formula	symmetry	system	method	average volume per atom [Å3/atom]
V2Cr2Al5	Immm	+2% biaxial strain in the (001) plane	rVV10	15